DFT results

- am-InGaZnO4 with a surface OH concentration of 6.9 per nm², surface Ga atom (bonded to 4 O, and to N of the adsorbate; 0.7 Å below the adsorbate-free surface's top heavy atom) beside intact adsorbed HfCp(NMe2)3, surface coverage 0.86 nm⁻²: r²SCAN ΔSCF on r²SCAN+rVV10 geometries (remark: its lab check passed, but had no case like this; one small patch, and a learned potential made the glass; the surface is metastable, as it has a lower form; its calibration, in a metal, may not carry over) core-level Ga 2p3/2 binding energy (from the vacuum level of the adsorbate-free surface, calibrated to one measured line) 1121.77 eV